We ran hybrid DFT (HSE06) on Ca2TaMoO6 [P21/m] and found that its magnetic moment per atom is 0.00 μB/atom.
When La3Cu4 [Cmcm] is calculated with DFT (r2SCAN), the rms Fermi velocity is 2.91 10⁵ m/s, the plasma energy along the a direction is 2.79 eV, the plasma energy along the b direction is 2.82 eV and the c-axis plasma frequency is 2.94 eV.